Simulation summary

formula	space group	functional	remark	direction-averaged hole mass mh (harmonic mean) [m_0]
SnSO3	P21/m, no. 11	DFT-LDA	-	2.179
tristrontium tungstate	Fm-3m, no. 225	GGA-PBEsol	doubtful	1.714